First-principles data

- N vacancy near the interface of SiO2 on the polar faces of GaN, 3.9 Å into the GaN from interface 1, the Ga face, (0001), of GaN against SiO2, at a site bonded to 4 Ga: HSE (remark: one site in one model; a metastable level; not converged with the cell's size; this method missed its lab check) vertical transition level relative to the valence band maximum of GaN, q = +3 → +2 1.52 eV, reorganization energy in the final charge state, q = +3 → +2 0.95 eV, vertical transition level relative to the valence band maximum of GaN, q = +2 → +3 -0.34 eV, reorganization energy in the final charge state, q = +2 → +3 0.91 eV, configuration-coordinate difference ΔQ between the +3 and +2 charge states 4.1 amu^½ Å